Calculated properties

formula; symmetry; case; functional; remark; result
diffusion of the Al vacancy along the Σ5 (310)[001] symmetric tilt grain boundary in CsCl-type IrAl; -; -; PBEsol; not checked against measurements; energy of the defect at the boundary minus that of the same defect in bulk IrAl 0.32 eV
an isolated pair of neutral K and Pd atoms; -; lowest electronic state found, relative to the separate atoms; scalar-relativistic PBE0; not checked against measurements; "pair interaction energy at an interatomic distance of 1.2 Å 47.16 eV; pair interaction energy at an interatomic distance of 1.3 Å 30.02 eV; pair interaction energy at an interatomic distance of 1.4 Å 18.80 eV; pair interaction energy at an interatomic distance of 1.5 Å 11.50 eV; pair interaction energy at an interatomic distance of 1.6 Å 6.814 eV; pair interaction energy at an interatomic distance of 1.8 Å 1.991 eV"
amorphous SiO₂ with 4.1 OH/nm²; -; "reaction [C2H2N3]* + Ru(tmm)(CO)3 → [C2H2N3]Ru(tmm)(CO)2* + CO (Ru(tmm)(CO)3 = tricarbonyl(trimethylenemethane)ruthenium) at a full inhibitor layer of 1,2,4-triazole (bound by triazole + OH* → C2H2N3* + H2O; 3.4 per nm²), simulation cell cross-section 1.45 nm²"; optB88-vdW//r2SCAN+rVV10; "not checked against measurements; an unconfirmed saddle; one patch of a glass that a learned potential made; the slab has a lower form"; "ETS relative to the separated reactants 1.05 eV; ETS − EIS, with the adsorbed state as initial state (IS) 1.82 eV"
GaAs(110), with one OH on each top Ga and one H on each top As; -; "etch step *Ga + *AsH2 + HF(g) → *Ga-F + AsH3(g) (HF turning AsH2 into AsH3; once the site has reacted with 1 HF), 1.35 nm^2 surface supercell"; rev-vdW-DF2//r2SCAN+rVV10; "not checked against measurements; a higher saddle may lie on the way; a lower path may exist; a surface atom is also pulled from its site; the saddle covers only a later part of the step; the saddle covers only part of the step; the surface is metastable, as it has a lower form"; ETS − E_products(ads) 0.21 eV
ZnInGaO4; R3m; Na on Zn's site, ordered model, charge -1, no free-carrier scattering, 1e20 defects/cm³; r2SCAN + T-matrix and Boltzmann transport; "this method missed its lab check on dopants that give free carriers; the defect's scattering is probably a little low; the change in the bonds probably reaches beyond the atoms calculated; the real, disordered material conducts heat much less well"; "300 K lattice thermal conductivity k⊥c 24.9 W/mK; κL ∥ c at room temperature 18.7 W/mK"
Al-terminated CsCl-type NiAl(100) roughened by 0.75 monolayer of its own atoms on random lattice sites; -; ensemble average over 2 supercells, each 131 Å² in surface area; PBEsol + Boltzmann transport; the same calculation in r2SCAN missed its lab check on pure metals; "diffusivity of surface scattering, 1 - p (0 if perfectly specular) 0.851; resistivity size-effect coefficient per surface, Δρ × t, thick-film limit 9.75 μΩ cm nm"
bare Au(111); -; ordered monolayer of the thiol C12H10S (R-SH → RS* + ½ H2, R = biphenyl-4-yl), 3.92 molecules per nm², 2 per cell; rev-vdW-DF2; "without the metal adatoms that real thiolates bind; without the herringbone reconstruction"; "number of adsorbate–surface bonds averaged over the molecules 2 per molecule; avg. bond length, adsorbate S to substrate Au 2.49 Å"
free-standing (111) slab of monoclinic (P21/c) ZrO₂ with 8 cation layers; -; H₂O uptake: 4 per 49 Å² per face; r2SCAN+rVV10; not checked against measurements; "⟨dM–O⟩ for surface μ_3-O 2.12 Å; mean Bader charge of 3-coordinate oxygen at the surface -1.31 e; ⟨dM–O⟩ for surface μ_4-O 2.19 Å; mean Bader charge of 4-coordinate oxygen at the surface -1.35 e; mean surface M–(μ_1-OH) distance 2.13 Å; mean Bader charge of surface μ_1-OH -0.70 e"
amorphous In-Ga-Zn oxide (In:Ga:Zn = 1:3:6); -; "Zn atom (neighbours O at 1.89, 1.91, 2.12 and 2.15 Å; H at 1.71 Å; nearest metal Ga at 2.85 Å; 1.71 Å from the defect) at interstitial H (charge 0; as H on metal; nearest metals Zn at 1.7 Å, Zn at 1.7 Å, Ga at 2.5 Å, Zn at 2.9 Å and In at 3.4 Å)"; LAK on r2SCAN geometries; "a learned potential made the glass; the structure isn't a minimum in HSE06; this form is never the stable one in HSE06"; "s-channel spin population in the atom's projector augmented-wave sphere -0.012 electrons; spin-up minus spin-down p occupancy of the atom's PAW sphere 0.003 electrons; local d spin magnetization in the PAW sphere 0.088 electrons"
ionizing collision of an electron with a free SiHClBrI molecule producing SiHClI + Br⁺ + 2e; -; -; PBE0-D3(BJ)//ωB97X-D3(BJ); not checked against measurements; 0 K thermochemical threshold energy 15.53 eV
dissociation of adsorbed MoF₂ into adsorbed MoF and F on I-precovered Mo(110) (6.2 I atoms per nm²); -; cell cross-section 1.12 nm^2; harmonic transition-state theory on rev-vdW-DF2; "this method missed its lab check on clean surfaces' barriers; the saddle has no imaginary mode on a rigid slab"; "log10 of the forward rate constant in s⁻¹ at 200 °C 7.7; log10 of the forward rate constant in s⁻¹ at 300 °C 8.6; log10 of the forward rate constant in s⁻¹ at 400 °C 9.3; log10(k_rev/s⁻¹) at 300 °C, per site at unit coverages 7.1"
cubic cobalt disilicide; Fm3̄m, no. 225; ruthenium substituting for silicon; RPBE + defect scattering theory; not checked against measurements; Δρ0/c in the dilute limit 23.0 μΩ cm per at.%
gas-phase dissociative electron attachment e⁻ + MgEtCl → MgCl + C2H5⁻; -; -; PBE0-D3(BJ)//ωB97X-D3(BJ); not checked against measurements; 0 K thermochemical threshold energy 2.63 eV
cubic copper; Fm3̄m, no. 225; Mo-S complex formed by replacing two Cu atoms with one Mo and one S, supercell, N_sites = 108; r²SCAN; "not checked against measurements; the interaction reaches far, so further shells and periodic images may matter; only an order of magnitude, with no vibrational entropy"; "equilibrium log₁₀[c_pair/(c1 c2)] in dilute solution at 100 °C (c1 and c2 for unpaired atoms, all concentrations per host atom) 5.3; equilibrium log₁₀[c_pair/(c1 c2)] in dilute solution at 400 °C (c1 and c2 for unpaired atoms, all concentrations per host atom) 3.4"
tungstenite (tungsten disulphide); P6₃/mmc, no. 194; phosphorus substituting for sulfur, each chemical potential set to the energy per atom of the pure element; HSE06; not checked against measurements; "formation energy for EF in the middle of the band gap 1.12 eV; favored charge state for the Fermi level at the gap center -1 e; formation energy E_f of the defect with charge 0 for a Fermi level at the top of the valence band 1.80 eV; formation energy E_f of the defect with charge -1 for a Fermi level at the top of the valence band 1.92 eV"
gas-phase dissociation SiCpH → SiCp + H; -; -; B2GP-PLYP-D3(BJ)//ωB97X-D3(BJ); not checked against measurements; bond dissociation energy at 0 K 3.06 eV
orthorhombic antipolar HfO₂ (space group No. 61, Pbca) containing barium on 3.12% of its cation sites and charge-balancing oxygen vacancies on 1.56% of its O sites; -; in-plane lattice fixed to the polar phase's (001) plane at -1% biaxial strain, most stable orientation of this phase, one Hf₃₁BaO₆₃ special quasirandom structure; LDA; not checked against measurements; "shortest lattice parameter of the pseudocubic cell 4.929 Å; bpc (apc ≤ bpc ≤ cpc) 5.056 Å; longest pseudocubic lattice parameter 5.150 Å"
zinc blende silicon carbide; -; platinum substituting for carbon, charge state +1, 1 unpaired electron; PBEsol; "from a small supercell, whose images affect the defect strongly; rough, as it relaxed to another structure than r2SCAN's; that move may be an artifact of one k-point; rough, as its distortion may be an artifact of one k-point"; "Pt self-force constant along the softest principal axis 20.9 eV/Å²; middle eigenvalue of the on-site force-constant matrix of Pt 21.0 eV/Å²; Pt self-force constant along the stiffest principal axis 25.1 eV/Å²"
bulk solid Zn(C₅H₁₄N₂)Cl₂ (C₅H₁₄N₂ structure in SMILES: CN(C)CCCN); -; crystalline molecular solid, P21/c symmetry, primitive-cell Z = 8; r2SCAN+rVV10//rev-vdW-DF2; the same calculation in rev-vdW-DF2 missed its lab check on differences between like compounds; "static sublimation energy without vibrational contributions 154.3 kJ/mol; Δ_subH at 298 K (approximated by static Δ_subE − 2RT) 149.4 kJ/mol"
cubic cobalt aluminide; Pm3̄m, no. 221; freestanding 0.8 nm (110) film, thickness: 4 atomic layers, adsorbate: H (ordered, top side only), coverage: 8.9 atoms/nm²; r2SCAN on rescaled PBEsol geometries; not checked against measurements; E_ads per H atom (vs. ½ H₂, negative = exothermic, ZPE excluded) -0.77 eV
5-coordinated surface site of ScF₃ (100); -; reaction Sc* + 3 F* + 2 CH4(g) → Sc vacancy + ScF(CH3)2(g) + 2 HF(g) at a top Sc atom (originally bonded to 5 F), 1.62 nm^2 surface supercell; ωB97M-V//r2SCAN+rVV10; "r2SCAN+rVV10 missed its lab check on which materials etch; the vacancy's form may be peculiar to r2SCAN+rVV10"; overall ΔE per removed atom 10.67 eV
single Ba atom inserted into an amorphous SiCN:H network with 39 at.% H; -; charge state +2, EF at midgap, averaged over the lowest-energy site of each cell; r2SCAN+rVV10 on r2SCAN geometries; "not checked against measurements; the glass is a bond-switching model; the glass settled further in some cells"; "solution energy with respect to elemental bulk Ba -0.62 eV; E_sol vs. isolated Ba atom -2.81 eV"
gaseous SnOF2; -; name: difluorooxotin; binary-encounter-Bethe (BEB) theory on Hartree-Fock orbitals with an ωB97M-V threshold; not checked against measurements; electron energy at the peak of the ionisation cross section 99 eV
clean ruthenium (0001) surface; -; "reaction Hf(NEtMe)4 → Hf(NEtMe)3* + NEtMe* (Hf(NEtMe)4 = tetrakis(ethylmethylamido)hafnium) at a full inhibitor layer of ethanol (bound by EtOH → C2H5O* + ½ H2; 5.7 per nm²), less one molecule per cell,, simulation cell cross-section 1.57 nm²"; optB88-vdW//r2SCAN+rVV10; "not checked against measurements; a product has no bond to the surface, and might desorb; includes a rearrangement of the surface; the inhibitors move aside, over an unknown barrier"; adsorbed-product state energy with respect to the isolated reactants -1.37 eV
α-aluminum oxide; -; tantalum interstitial; DD-RSH-CAM; the guest may have taken a host atom's site; "nearest-neighbor Ta-O distance (charge state +5) 1.84 Å; nearest-neighbor Ta-O distance (charge state +4) 1.86 Å"
hydroxylated (1̄11) surface of monoclinic HfO₂, bearing 2.3 terminal and 2.3 bridging OH groups per square nanometre; -; "reaction O-H* + O-HfI3* → (O)2HfI2* + HI (later ligand exchange; following O-H* + HfI4 → O-HfI3* + HI; the grafted Hf is bonded to two O and one OH of the surface), periodic surface cell, 1.31 nm²"; transition-state theory on ωB97M-V//r2SCAN+rVV10; "r2SCAN+rVV10 missed its lab check on barriers; the products lie above the transition state"; "base-10 logarithm of the barrier-crossing rate constant in s⁻¹ at 100 °C -4.2; base-10 logarithm of the barrier-crossing rate constant in s⁻¹ at 200 °C -0.5; base-10 logarithm of the barrier-crossing rate constant in s⁻¹ at 300 °C 1.9; base-10 logarithm of the barrier-crossing rate constant in s⁻¹ at 400 °C 3.6"
reaction Ir(Me-amd)(CO)* → Ir(Me-amd)* + CO* on Ir(111); -; Me-amd: N,N'-dimethylacetamidinate; harmonic transition-state theory on r2SCAN+rVV10//rev-vdW-DF2; the same calculation in rev-vdW-DF2 missed its lab check on barriers; "log10 of the forward rate constant in s⁻¹ at 200 °C 7.8; log10 of the forward rate constant in s⁻¹ at 300 °C 9.1; log10 of the forward rate constant in s⁻¹ at 400 °C 10.0; log10(k_rev/s⁻¹) at 300 °C, per site at unit coverages 7.7"
Mg substitutional at the Sn site of freestanding single-layer 1T-SnS₂; -; -; HSE06; "the defect holds the carrier little better than the perfect sheet does; the same atoms are lower as another defect; a charge is only barely stable; such values missed their lab check"; "charge-state transition level (+2/+1) referenced to the VBM 0.15 eV; charge-state transition level (+2/+1) under the CBM 2.37 eV; charge-state transition energy E(+2/+1) on the absolute vacuum scale -7.29 eV"
a-InGaZnO (In:Ga:Zn = 2:1:2); -; O atom (neighbours Zn at 1.95 Å (which has 4 O), In at 2.06 Å (5 O), In at 2.16 Å (5 O), In at 2.64 Å (6 O)), quenched structure 4, no defects, broadening of 1 eV, energy axis shifted so the ZnO peak matches experiment; r2SCAN with a full core hole; "such values missed their lab check; a learned potential made the glass"; "O K-edge onset energy (σ = 0.25 Mb) 531.59 eV; O K-edge XAS intensity-weighted average energy (IWAE, 528–548 eV) 538.01 eV; photon energy of the 1st of 3 absorption maxima at the oxygen K edge 533.4 eV; energy of the 2nd of 3 peaks in the O K-edge XANES 536.4 eV; hν at O K-edge XAS peak 3 of 3 538.0 eV"
the aqueous conversion of [Ni(C4H13N3)(H2O)3]²⁺ (octahedral, triplet, ligand bound by 3 amine N) to [Ni(C4H13N3)(H2O)2]²⁺ (square pyramidal, triplet, ligand bound by 3 amine N); -; "balanced by liquid water; ligand, in any protonation state: diethylenetriamine"; PBE0-D3(BJ)/SMD//B3LYP-D4 with no outer waters; not checked against measurements; standard Gibbs free energy change at 25 °C 10.4 kJ/mol
trigonal niobium subcarbide; P3̄m1, no. 164; r2SCAN-relaxed structure; HSE06; the lattice has imaginary phonons at 295 K in one or more functionals; "resistivity–mean free path product for transport along a, constant-λ approximation 25.5 ×10⁻¹⁶ Ω m²; ρ₀λ product along c (constant mean free path approximation) 21.8 ×10⁻¹⁶ Ω m²; ρλ (constant λ, from direction-averaged σ) 24.1 ×10⁻¹⁶ Ω m²"
tungsten vacancy defect in the amorphous phase of W₂N; -; site average; RPBE on r2SCAN geometries; "not checked against measurements; a learned potential made the glass; sites were chosen for an easy hop of the host's atom"; energy of formation with respect to bulk W 0.64 eV